Simulation summary

HSE06 gives KRbLaYTe2S2 (P2/m, No. 10) a transverse elastic wave velocity in the polycrystal of 2.206 km/s and a Debye temperature from elastic constants of 224.8 K.

r²SCAN-L predicts that Ag2MnPbS4 (I-42m) (remark: doubtful: it includes the strain energy of another functional's geometry) has an enthalpy of formation of -0.4 eV atom⁻¹.

PET-OMAD-S (machine-learned potential) predicts that CsCd4As3 (P4/mmm, No. 123) has a second-order elastic constant C44 of 11.43 GPa, an isotropic Poisson ratio (VRH) of 0.279, a longitudinal sound velocity vl (polycrystalline) of 2.802 km/s, a transverse elastic wave velocity in the polycrystal of 1.552 km/s and a Debye temperature from elastic constants of 172.0 K.

LDA gives MnPdCuGe2 (I-4m2) a magnetization M of 0.7 μB/atom.

LDA gives InTi2C (R3m, No. 160) an enthalpy of formation of -0.8 eV atom⁻¹.

PBEsol gives Ta3Cr (P4/mmm, No. 123) (-1% equibiaxial strain in (100)) a lowest ω_opt(Γ) (< 0 if imaginary) of 95.48 cm-1.

r2SCAN gives BaCoO2 (Cmcm, No. 63) a theoretical band gap of 0.2 eV.

PET-OMat-S (machine-learned potential) predicts that TiTaWAl (P4mm, No. 99) (remark: without LO-TO splitting) has a highest Γ-point phonon frequency of 296 cm-1.

M11 gives ordered Cs0.25K0.75Cl (Cmmm, No. 65) a theoretical band gap of 10.6 eV.

PET-OMAD-S (machine-learned potential) predicts that Sr3AsCl3 (Pm-3m, No. 221) has a bulk elastic modulus of 37 GPa.

GAM predicts that BeHgZnTe3 (Imm2) has a lowest ω_opt(Γ) (< 0 if imaginary) of 28.30 cm-1.

B1WC gives Sc3InYN5 (R3m, No. 160) a theoretical band gap of 1.5 eV.